{"compound": "rhombohedral MgGeO₃", "space_group": "R32", "method": "PBEsol", "bulk modulus [GPa]": 185, "experimental value": "MgGeO3 (ilmenite structure, R-3): bulk modulus = 187 GPa (isothermal, pressure derivative assumed 4, static compression)"}